We ran AM05 on perovskite RbMnF3 [Pm-3m] and found that its largest atomic spin magnetic moment is 4.502 μB.